Si_2O≡Si dangling bond near the Si(001)/Al$_{2}$O$_{3}$ interface (0.6 Å into the Si from interface 2, the lower (001) face of Si against Al2O3, total charge 0, reaction: Si• + H2O → Si-OH + H) was studied in r²SCAN+rVV10 (remark: one path at one site in one model; a route with other bond changes is lower; the released atom ends up bonded, not free; not checked against measurements), where its apparent reaction barrier measured from the isolated neutral dangling bond and gaseous H$_{2}$O equals 0.25 eV. Within HISS, a Si dangling bond bonded to two O atoms and one Si atom near the interface between SiO$_{2}$ and Si(001) in model 2 (0.9 Å into the amorphous SiO2 from interface 1, total charge 0, reaction: Si• + H2O → Si-OH + H) (remark: one path at one site in one model; the bonds that change differ from those named; not checked against measurements) is found to have an apparent reaction barrier measured from the isolated neutral dangling bond and gaseous H$_{2}$O of 0.65 eV and an energy of the reaction-path end point relative to the neutral dangling bond and H$_{2}$O at infinite separation of -0.20 eV. Si_2O≡Si dangling bond near the interface in Si(001)/SiO$_{2}$/HfO$_{2}$ (0.6 Å into the Si from interface 1, the upper (001) face of Si against SiO2, total charge 0, reaction: Si• + H2O → Si-OH + H) was studied in HISS (remark: one path at one site in one model; the released atom ends up bonded, not free; an end point may not be fully relaxed; not checked against measurements), where its apparent reaction barrier measured from the isolated neutral dangling bond and gaseous H$_{2}$O equals 0.71 eV. an O_3≡Si• defect near the interface of SiO$_{2}$ on the polar faces of 4H-SiC (4.6 Å into the amorphous SiO2 from interface 1, the Si face, (0001), of 4H-SiC against SiO2, total charge 0, reaction: Si• + H2O → Si-OH + H) was studied in LC-ωPBE (remark: one path at one site in one model; a higher saddle may be missing; not checked against measurements), where its apparent reaction barrier measured from the isolated neutral dangling bond and gaseous H$_{2}$O equals 1.07 eV.